| Crystal | Space group | System | Theory | Remark | Result |
|---|---|---|---|---|---|
| fluorinated α-Al₂O₃(0001) with 10.2 F/nm² | - | ligand transfer F* + TiCl4 → Cl* + TiFCl3, which hands Cl to a top Al atom (originally bonded to 2 O and 2 F; already with 2 Cl in place of as many F), in-plane supercell area: 1.37 nm2 | r2SCAN+rVV10 | the ligand ends on another atom; the starting surface has a lower form | ZPVE correction to ΔE_rxn (separated products relative to separated reactants) 0.00 eV |
| C1 Si1 | No. 216 | cleavage along the (100) plane, complementary Si- and C-terminated surfaces, initial interplanar distance 1.09 Å at the cleavage plane | HSE06 on r2SCAN geometries | not checked against measurements; may depend on the slab's thickness | relaxed work of separation W_sep in the 1×1 surface cell (both surfaces combined) 10.36 J m-2 |
| the reaction CH3N(CH2)CH2CH(CH3)O* → CH3NCH2CH(CH3)O* + CH2* on Al/Cu-terminated θ-CuAl2(101) | - | - | optB88-vdW//rev-vdW-DF2 | the same calculation in rev-vdW-DF2 missed its lab check; the surface itself rearranges | activation barrier relative to the adsorbed reactant 1.18 eV |
| N1 Zr1 | No. 225 | Sb solute, Δμ_i ≤ 0 and vacancy E_f ≥ 0 as the only bounds on the rich limits, no limits from other compounds | optB86b-vdW on r2SCAN geometries | the same calculation in r2SCAN missed its lab check | equilibrium activation energy for diffusion by the Zr vacancy mechanism, relative to its most stable site (Zr-rich limit) 7.27 eV; equilibrium activation energy Q for diffusion via N vacancies in the Zr-rich limit, measured from its lowest-energy site 2.99 eV; equilibrium activation energy Q for diffusion via Zr vacancies in the N-rich limit, measured from its lowest-energy site 3.83 eV; equilibrium activation energy for diffusion by the N vacancy mechanism, relative to its most stable site (N-rich limit) 10.82 eV |
| RhCl₃ on Rh(111) with 23.8 preadsorbed B atoms per nm² | - | periodic surface cell of 1.01 square nanometres | rev-vdW-DF2 | the surface itself rearranges; the layer rearranges into a lower form than its reference; an adsorbed state may be short-lived; it may split as it lands; the layer has a lower arrangement that the search missed | Bader net charge Q_ads -1.69 e; Δφ on adsorption -0.04 eV; top harmonic vibrational frequency of the adsorbed species 356 cm^-1 |
| amorphous In-Ga-O with In:Ga = 1:5 | - | O atom (bonded to 3 Ga; 2.58 Å from the defect) at an O vacancy holding one H (charge +1; as H on metal; the missing O was bonded to 4 Ga; nearest metals Ga at 1.9 Å, Ga at 2.1 Å, Ga at 2.5 Å, Ga at 2.7 Å and Ga at 3.0 Å) | HSE06 on r2SCAN geometries | such values missed their lab check; a learned potential made the glass; the structure isn't a minimum in HSE06; includes a lasting rearrangement of the glass | ¹⁷O C_Q 6.30 MHz |
| a Ge dangling bond (backed by three O) near the interface of GeO2 on Ge(001) | - | 3.7 Å into the amorphous GeO2 from interface 2, total charge 0, reaction: Ge• + HF → Ge-F + H | LC-ωPBE | one path at one site in one model; not checked against measurements | reaction energy (negative = exothermic) 1.04 eV |
| alpha-quartz SiO₂ | - | Sn atom occupying a Si lattice site paired with H at an interstitial site (Sn_Si–Hᵢ), net magnetization 1 μB (q = 0), 0 μB (q = -1) | r²SCAN | it has rearranged away from the named sites; the carrier changes its orbital on the way; from an extrapolated curve; such barriers missed their lab check, and real ones can be far lower | ΔE_b for hole capture, q = -1 (classical, from potential energy curves along the configuration coordinate) 1.96 eV |
| bare rutile SnO₂(110) | - | ordered monolayer of the phosphonic acid C10H6F17O3P (R-PO(OH)2 → RPO3H* + H*, R = 1H,1H,2H,2H-perfluorodecyl, H* on a surface anion), Γ = 1.86 molecules nm⁻², 2/cell | rev-vdW-DF2 | this kind of calculation missed its lab check; sensitive to the slab's thickness; protons moved, so the layer isn't quite the equation's product | adlayer thickness from the outermost atom of the uncoated surface to that of the adsorbates, disregarding hydrogen 9.2 angstrom |
| gaseous Lu(OH)2 | - | name: dihydroxolutetium | binary-encounter-Bethe (BEB) theory on G0W0 levels//ωB97X-D3(BJ) | not checked against measurements | maximum of the total ionization cross section σ_ion(E) for electron collisions 8.74 Å²; energy of the electron-impact ionisation cross-section maximum 88 eV |
| a-In–Ga–Zn–O with cation ratio In:Ga:Zn = 4:1:1 | - | O atom (neighbours In at 2.12 Å (which has 6 O), In at 2.16 Å (6 O), In at 2.17 Å (6 O), In at 2.26 Å (5 O)), pristine, quenched model 5, 1 eV broadening, energies calibrated against the measured ZnO peak | r2SCAN with half a core hole | such values missed their lab check; a learned potential made the glass | O K-edge absorption onset at a cross section of 0.25 Mb 531.53 eV; intensity-weighted mean energy of the O K-edge absorption (528–548 eV) 538.34 eV; position of the 1st of 2 absorption peaks at the O K edge 533.3 eV; O K-edge NEXAFS peak energy (2nd peak out of 2) 538.9 eV |
| thermal ALD of NiSi on Ni/Si-terminated NiSi(010) (axes b < a < c) from Ni(dmap)2, then SiH₃N(CH₃)₂ | - | doses: 10 Pa for 2 s then 100 Pa for 10 s, with 5 s purges, dmap: 1-dimethylamino-2-propoxide | a mean-field microkinetic model on rev-vdW-DF2 (worse than guessing on published processes) | this model missed its lab check; growth from the precursor alone may be false; the precursor already loosens a ligand as it lands; the model has no sink for the precursor's carbon, so any that stays limits growth; saturation is unsure, as dense layers rebuild the surface; by-products leave only because the model's crowding weakens their binding; unlimited, CVD-like growth from an endless supply of gas, off the film's composition, with solid C favoured | net Ni growth per cycle at 400 °C 250 atoms/nm²; net Si growth per cycle at 400 °C 490 atoms/nm² |
| stack of 3 GaSe tetralayers in AbbA BccB AbbA order, bottom to top | - | bottom-up stacking notation, uppercase anions | optB86b-vdW | not checked against measurements; sensitive to the choice of valence shells | interlayer E_bind (per interface) 18.71 meV Å⁻² |
| GaF3(01-12) at its sixfold site | - | reaction GaBr2* + F* → Ga vacancy + GaFBr2(g) at a top Ga atom (originally bonded to 6 F), 2.01 nm² cell | HSE06-D3(BJ)//r2SCAN+rVV10 | not checked against measurements; a state may be metastable | energy cost of releasing the etch product from the surface into the gas phase 3.42 eV |
| Al2 Pt1 | No. 225 | Mo diffusion via vacancies, on the Al sublattice, in a pair with one Al vacancy | optB86b-vdW on r2SCAN geometries | not checked against measurements; activation energies built on it missed their lab check | E_m (3D) 1.49 eV; maximum saddle-point energy of the dopant-moving jumps, with the lowest dopant–vacancy pair as zero 1.49 eV |
| hydroxylated m-HfO₂(1̄11) with 2.3 terminal and 2.3 bridging OH groups per nm² | - | band of the Hf-O stretch of O bonded to Hf and Si (mixed with the antisymmetric Hf-O stretch of O bonded to three Hf and Si; one mode per cell) at the reacting site after the step O-H* + SiCl4 → O-SiCl3* + HCl, slab model with a cell area of 1.3 nm² | rev-vdW-DF2 | such values missed their lab check in r2SCAN+rVV10; the product may have lower forms | harmonic frequency 598 cm^-1 |